Compound	System	Theory	Remark	Result
aqueous-phase Si–O bond cleavage of Si(NH2)(OH)2–OSiH3 (silicon oxynitride cluster) by OH⁻ in the presence of N(CH3)4⁺	reactants plus 3 explicit H2O, preformed etchant complex conc. 1 M, associative mechanism, alt. to lowest path found	ωB97M-V/C-PCM//B3LYP-D4	this method missed its lab check	overall free-energy barrier ΔG‡ (25 °C, largest climb from the reactants or any earlier minimum) 71.5 kJ/mol
non-crystalline In–Ga–Zn oxide with [In]:[Ga]:[Zn] = 3:1:2	Zn atom (bonded to 4 O; 2.81 Å from the defect) at an O vacancy (charge +2; the missing O was bonded to 2 In, 1 Ga and 1 Zn; nearest metals In at 2.0 Å, Ga at 2.1 Å, In at 2.6 Å, Zn at 2.8 Å and Zn at 3.2 Å)	LAK on r²SCAN geometries	such values missed their lab check; a learned potential made the glass; includes a lasting rearrangement of the glass	C_Q(⁶⁷Zn) 38.0 MHz
the aqueous cleavage of the Ge-Ge bond of GeH2(GeH3)-GeH3 (a cluster model of germanium) by OH⁻	6 further explicit waters, etchant at 1 mol/L, direct path with no adduct	PBE0-D3(BJ)/SMD//B3LYP-D4	this method missed its lab check; no saddle was found, so a constrained structure stands in for it	G_rel of the first TS (Ge-O forming, Ge-Ge breaking) at 25 °C, referenced to the free reactants 98.7 kJ/mol
a single Mn adatom on Os(0001)	-	r²SCAN+rVV10	-	adatom–Os bond length (shortest) at the most stable site 2.56 Å; adsorption height at the most stable site, measured from the clean surface's topmost atom 1.99 Å; Bader charge at the preferred adsorption site 0.68 e; magnitude of the adatom's Hirshfeld magnetic moment (spin only) at the lowest-energy site 4.31 Bohr magnetons; hcp−fcc hollow-site energy difference -0.152 eV
clean Mo(110) surface	C atom (bonded to 3 H and Zn) of intact adsorbed ZnMe2, at a coverage of 0.89/nm²	r²SCAN+rVV10	at best metastable, as a reacted form is lower	length of the shortest carbon–hydrogen bond 1.09 Å; longest C–H bond 1.10 Å; bond distance R(C–Zn) 1.98 Å; z coordinate relative to the highest non-hydrogen atom of the slab without adsorbate 2.8 Å
a single Y adatom on Au(100)	-	transition-state theory on r²SCAN+rVV10	this method missed its lab check on barriers; the adatom is metastable, as it's lower once it enters or rearranges the surface; the prefactor is assumed, and may be tenfold off; only a scale, as the barrier is under 3 kT	per-path rate constant for adatom exchange with a surface atom at 100 °C 1.7e+11 s⁻¹; per-path rate constant for adatom exchange with a surface atom at 250 °C 3.7e+11 s⁻¹; per-path rate constant for adatom exchange with a surface atom at 400 °C 5.8e+11 s⁻¹
GaSb (F-43m) with a substitutional tellurium concentration of 1.1×10²¹ cm⁻³ (6.25% of the antimony sublattice)	ordered neutral dopants, r2SCAN+rVV10 lattice parameters of the pristine host, spin-orbit coupling neglected	TASK on r²SCAN geometries	not checked against measurements	energy of the L-point electron valley measured from the conduction-band edge, without doping 0.225 eV; Δ(EL − Ec) of the L conduction valley on doping 0.039 eV; CBM-referenced energy of the pristine host's conduction valley at 0.81 of the Γ→X path 0.683 eV; energy shift upon doping of the conduction valley at 0.81 of the Γ–X distance, measured from the band edge 0.038 eV
solid-phase Mo2Cl10	P21/c molecular crystal with 4 formula units in the primitive unit cell	PBE0-D4//rev-vdW-DF2	the same calculation in rev-vdW-DF2 missed its lab check on differences between like compounds; melting and decomposition are ignored; the crystal's vibrations may need more k-points; the crystal's electronic state is unsure	log10(p_vap/Pa) at 25 °C 0.9; log10(p_vap/Pa) at 75 °C 2.9; log10(p_vap/Pa) at 125 °C 4.4; log10(p_vap/Pa) at 175 °C 5.5; temperature giving 1 Torr saturation vapor pressure over the solid 327 K